Calculated properties

[ωB97M-V//ωB97X-D3(BJ)] reaction Mo(CO)₂(NO)(g) + e⁻ → Mo(CO)₂⁺(g) + NO(g) + 2e⁻ (remark: not checked against measurements; unsure, as CCSD(T) disagrees): thermochemical onset at 0 K = 9.07 eV
[PBE0-D3(BJ) on r2SCAN+rVV10 geometries] amorphous SiO₂ structure of typical density obtained via bond-switching moves, one H2 molecule, most favorable site in one cell, center to nearest glass atom 3.06 Å before insertion, shortest contact after insertion 2.77 Å for H–O (remark: not checked against measurements; the glass is a bond-switching model): E_sol (vs. free gas, < 0 if bound) = -0.15 eV
[CCSD(T)//ωB97X-D3(BJ)] gas-phase dissociative ionization e⁻ + AlCpCl2 → AlCpCl⁺ + Cl + 2 e⁻ (remark: not checked against measurements): thermochemical onset at 0 K = 10.72 eV
[LAK on r2SCAN geometries] a-InGaZnO₄ (cooling rate 270 K/ps), O atom (bonded to 1 In and 2 Ga; 3.90 Å from the defect) at interstitial H (charge +1; as a hydroxyl; nearest metals Ga at 2.5 Å, Zn at 2.5 Å, Ga at 2.7 Å, Ga at 3.4 Å and In at 3.4 Å) (remark: such values missed their lab check; a learned potential made the glass; the sign means little, as η is near 1): ¹⁷O quadrupolar coupling constant C_Q = 4.32 MHz
[rev-vdW-DF2//r2SCAN+rVV10] Ru(0001) (clean surface), inhibitor layer of (dimethylamino)dimethyl(3,3,3-trifluoropropyl)silane (bound by SiMe2(C2H4CF3)(NMe2) → SiC7H15NF3* + ½ H2), 1.57 nm² surface unit cell (remark: r2SCAN+rVV10 missed its lab check on layers' densities and losses): reaction energy per newly adsorbed molecule as the surface density rises from 0 to 0.6 molecules/nm² = -1.38 eV, reaction energy per newly adsorbed molecule as the surface density rises from 0.6 to 1.3 molecules/nm² = -1.07 eV, reaction energy per newly adsorbed molecule as the surface density rises from 1.3 to 1.9 molecules/nm² = -0.88 eV, reaction energy per newly adsorbed molecule as the surface density rises from 1.9 to 2.5 molecules/nm² = 0.09 eV
[ωB97M-V//ωB97X-D3(BJ)] dissociation of IrF₂(NH₂)⁻ into IrF(NH₂)⁻ and F in the gas phase (remark: not checked against measurements): dissociation energy at 0 K = 3.97 eV
[collision theory for hard spheres 5 Å across] insertion reaction InCl₃ + SiCl₂ → In(SiCl₃)Cl₂ in the gas phase (remark: not checked against measurements; no saddle was found, and the real rate may be far lower; may be far slower at low pressure): log10 of an upper limit on the rate constant (cm³ molecule⁻¹ s⁻¹) at 100 °C in the high-pressure limit = -9.6, log10 of an upper limit on the rate constant (cm³ molecule⁻¹ s⁻¹) at 200 °C in the high-pressure limit = -9.5, log10 of an upper limit on the rate constant (cm³ molecule⁻¹ s⁻¹) at 300 °C in the high-pressure limit = -9.5, log10 of an upper limit on the rate constant (cm³ molecule⁻¹ s⁻¹) at 400 °C in the high-pressure limit = -9.4
[r2SCAN-D4//ωB97X-D3(BJ)] oxidative addition RhCl₃(g) + SiH₄(g) → RhH(SiH₃)Cl₃(g) (remark: the same calculation in ωB97M-V missed its lab check on activation energies; a ground state's spin is unsure): 298 K enthalpy of the transition structure for elementary step 1 of 2 on the singlet PES relative to infinitely separated reactants = -54.0 kJ/mol
[hybrid DFT (HSE06)] interstitial H near the interface of orthorhombic Hf0.5Zr0.5O2(100) on amorphous SiO2, 4.0 Å into the orthorhombic Hf0.5Zr0.5O2 from interface 2, bonded to 1 O at charge +1, bonded to 2 Hf + 1 Zr at charge -1 (remark: one site in one model; the H stays a proton, with its electrons on the stack's own atoms): net spin magnetic moment in charge state 0 = 1 μ_B, shortest bond length of the H atom, to O, charge state 0 = 0.968 angstrom, partial charge of the hydrogen atom from intrinsic atomic orbitals, charge state 0 = 0.35 e, Hirshfeld spin on the main spin-bearing atom, Zr, q = 0 = 0.44 μ_B
[ωB97M-V//ωB97X-D3(BJ)] Br⁻ + ZrBr dissociation channel of isolated ZrBr₂⁻ (remark: not checked against measurements; a ground state's spin is unsure): dissociation energy at 0 K = 3.02 eV
[r2SCAN+rVV10] clean (100) facet of the cubic polymorph of TaN (distorted structure), F atom (in CF2; bonded to C; one of 2 alike) of reacted CF4 (split into CF2 (on Ta) and 2 × F (on Ta)), 0.65 nm⁻² coverage (remark: the thin slab distorts; the surface is metastable, as it has a lower form; other products may be lower): r(F-C) = 1.32 angstrom, z coordinate relative to the highest non-hydrogen atom of the slab without adsorbate = 2.5 angstrom
[optB88-vdW//r2SCAN+rVV10] W(110) (clean surface), reaction MoOCl4 → MoOCl3* + Cl* at a full inhibitor layer of (dimethylamino)trimethylsilane (bound by SiMe3(NMe2) → SiC5H14N* + ½ H2; 2.0 per nm²), 1.48 nm² surface unit cell (remark: not checked against measurements; other bonds change too; the inhibitors move aside, over an unknown barrier): energy of the adsorbed products relative to the separated reactants = -4.25 eV
[harmonic transition-state theory on optB88-vdW//rev-vdW-DF2] reaction RhCp(CO)2* → RhCp(CO)* + CO* on Rh(111) precovered with 5.1 O per nm², 1.57 nm² surface supercell (remark: the same calculation in rev-vdW-DF2 missed its lab check on clean surfaces' barriers; the saddle has no imaginary mode on a rigid slab; may be too fast, as any rise to the separated fragments isn't counted): log10 of the forward rate constant in s⁻¹ at 200 °C = 11.9, log10 of the forward rate constant in s⁻¹ at 300 °C = 12.1, log10 of the forward rate constant in s⁻¹ at 400 °C = 12.2, log10 of the reactive sticking probability at 300 °C, assuming no blocking by the layer = 0.0
[transition-state theory on r2SCAN+rVV10] amorphous Ta₂O₅ with 4.7 OH/nm², reaction O-H* + HfCp(NMe2)3 → O-Hf(C5H5)(NMe2)2* + HNMe2 (HfCp(NMe2)3 = (cyclopentadienyl)tris(dimethylamido)hafnium), 1.27 nm² surface unit cell, gas-phase pressure of 10 Pa (remark: this method missed its lab check on sticking probabilities; an upper limit; no saddle was found; one patch of a glass that a learned potential made; the slab has a lower form): log10 of the reaction probability per surface collision at 250 °C = 0.0
[r2SCAN+rVV10] C2H5OH adsorbed on bare Al(111), molecularly adsorbed at 0.91 per nm² (remark: some Bader basins are ill defined): net atoms-in-molecules (Bader) charge on the adsorbate = -0.11 e
[hybrid DFT (HSE06)] diamond cubic Si in Fd-3m, Cr on Si's site, charge -1, spin 3/2, about C3v symmetry, nucleus: Si with 3 Si at 2.32 to 2.36 Å and 1 Cr at 2.43 Å, 2.43 Å from the atom with the most spin, mean of 3 alike: Voronoi atomic spin population ρ = -0.137 electrons, N_s↑ − N_s↓ in the atom's PAW sphere = -0.024 electrons, spin-up minus spin-down p occupation in the atom's PAW sphere = -0.076 electrons, d-orbital spin population in the atom's PAW sphere = 0.010 electrons
[transition-state theory with Eckart tunneling on PBE0-D3(BJ)//ωB97X-D3(BJ)] gas-phase reaction TaI₅ + HCl → TaClI₄ + HI (remark: the same calculation in ωB97M-V missed its lab check on rates): log₁₀[k_∞(100 °C)/(cm³ molec⁻¹ s⁻¹)] = -14.5, log₁₀[k_∞(200 °C)/(cm³ molec⁻¹ s⁻¹)] = -14.2, log₁₀[k_∞(300 °C)/(cm³ molec⁻¹ s⁻¹)] = -14.0, log₁₀[k_∞(400 °C)/(cm³ molec⁻¹ s⁻¹)] = -13.8
[transition-state theory on rev-vdW-DF2//r2SCAN+rVV10 (no better than guessing on published processes)] bare TiN(100) vs. a-Al₂O₃, σ(OH) = 7.2 nm⁻², initial uptake of WCl5 with no inhibitor, P_prec = 10 Pa (remark: this method missed its lab check on sticking probabilities; first steps on ideal surfaces, not a film's selectivity; one patch of a glass that a learned potential made; the slab has a lower form; this approach missed its lab check on selectivity; uptake on TiN(100) may be too high): log10 of the uptake rate ratio, TiN(100) versus Al₂O₃, 250 °C = 0.0, log10 of the uptake rate ratio, TiN(100) versus Al₂O₃, 400 °C = 0.0, log10 of the uptake rate ratio, TiN(100) versus Al₂O₃, 550 °C = 0.0
[r2SCAN-D4//ωB97X-D3(BJ)] gaseous ZrBr, name: zirconium monobromide (remark: a ground state's spin is unsure): ionization energy without geometry relaxation = 6.72 eV
[DFT (r2SCAN)] amorphous In-Ga oxide (In:Ga = 2:1), O atom (bonded to 2 In and 1 Ga; 2.66 Å from the defect) at interstitial H (charge +1; as a hydroxyl; nearest metals In at 2.6 Å, In at 2.6 Å, In at 2.9 Å, In at 3.2 Å and Ga at 3.4 Å) (remark: not checked against measurements; a learned potential made the glass; without the cell's charged background, about 0.2 eV higher per unit of positive charge; with the core hole its sign may differ): initial-state ΔBE(O 1s) vs. the O mean in the defect-free film = -0.40 eV, change in the atom's initial-state O 1s binding energy on introducing the defect = -0.01 eV
[r2SCAN on r2SCAN+rVV10 geometries] clean (110) face of TiO₂ in the rutile structure, surface Ti atom (bonded to 5 O, and to N of the adsorbate; 1.1 Å below the adsorbate-free surface's top heavy atom) beside the adsorbed product of the step Hf(NMe2)4 → Hf(NMe2)3* + NMe2*, 0.87 nm⁻² coverage (remark: the product may have lower forms): Bader effective charge of titanium in the ground state = 2.30 e
[CCSD(T)//ωB97X-D3(BJ)] the gas-phase protolysis TiF4 + (CH3)2NNH2 → Ti(CH3N(CH3)NH)F3 + HF (remark: the same calculation in ωB97M-V missed its lab check on transition metals' reaction enthalpies): ΔH of reaction at 298 K = 17.5 kJ/mol
[rev-vdW-DF2] SiH₂F₂* dissociation to SiH₂F* + F* at the (111) surface of molybdenum (remark: it probably has a faster way to split): d(F–Si) at the transition state for the bond being cleaved = 2.07 angstrom, imaginary frequency of the transition state (magnitude, rigid slab) = 187 cm⁻¹, transition-state net Bader charge of the adsorbate = -0.96 e, ZPE correction to the forward barrier = -0.02 eV
[LC-ωPBE-D3(BJ)/SMD//B3LYP-D4 with no outer waters] the aqueous equilibrium [Zr(OH)2(H2O)6]²⁺ + C4H6O6 ⇌ [Zr(C4H4O6)(H2O)6]²⁺ + 2 H2O, ligand, in any protonation state: L-tartrate (remark: not checked against measurements, and ωB97M-V/SMD's mean absolute error on binding constants is 8.1 log units): log10(K_eq) at T = 25 °C = 9.6
[rev-vdW-DF2//r2SCAN+rVV10] otherwise H-covered Ge(001)-2×1, reaction SiH2Cl2(g) → SiHCl2* + H* (dissociative adsorption) at the two atoms of one dimer (bare Ge and bare Ge), 2.56 nm² cell (remark: not checked against measurements): ΔE_ads before reaction (negative if bound) = -0.40 eV, E(product) − E(separated reactants) = -1.41 eV
[r2SCAN-D4//ωB97X-D3(BJ)] gaseous SiH3(NHMe), name: (methylamino)silane (remark: not checked against measurements): ionization energy without geometry relaxation = 8.83 eV, adiabatic ionization potential = 8.39 eV
[one-shot HSE06 on r2SCAN+rVV10 orbitals and geometries] freestanding (100)-oriented film of rocksalt MgO (Fm-3m, 8 cation layers thick), 2×2 supercell, 5 H₂O adsorbed on each surface per 35 Å² cell (remark: the same calculation in r2SCAN+rVV10 missed its lab check): γ_surf (mean of both faces, relative to the crystal and free H2O at 0 K) = -0.7 J/m², average adsorption energy E_ads per H₂O molecule, referenced to the clean slab (negative if favourable) = -0.721 eV
[DD-RSH-CAM] zincblende GeSi, Bi incorporated on the Ge sublattice: shortest Bi–Si bond length, q = +1 = 2.60 angstrom, Bi off-site displacement, q = +1 = 0.04 angstrom
[rev-vdW-DF2] Al(acac)Cl adsorbed on Al-terminated RuAl(100), acac: acetylacetonate: longest intra-adsorbate C-O bond length = 1.50 angstrom, d_Al–Cl of the adsorbed species = 2.15 angstrom
[CCSD(T)//ωB97X-D3(BJ)] gas-phase dissociation Si(NMe2) → Si + NMe2 (remark: not checked against measurements): bond dissociation energy at 0 K = 3.95 eV
[DFT (PBEsol)] cubic C (carbon) in Fd3̄m, under negative hydrostatic pressure: stress under hydrostatic tension at 0.8% mean linear strain = 10.3 GPa, stress under hydrostatic tension at 2% mean linear strain = 24.0 GPa, stress under hydrostatic tension at 4% mean linear strain = 42.5 GPa, stress under hydrostatic tension at 6% mean linear strain = 56.7 GPa, stress under hydrostatic tension at 8% mean linear strain = 67.2 GPa, stress under hydrostatic tension at 10% mean linear strain = 74.7 GPa
[ωB97M-V//ωB97X-D3(BJ)] gaseous Fe(chd)(CO)2, name: dicarbonyl(1,3-cyclohexadiene)iron (remark: a ground state's spin is unsure): cation energy change on optimisation from the neutral molecule's geometry = -1.12 eV, ΔE for anion relaxation from the neutral equilibrium structure = -0.37 eV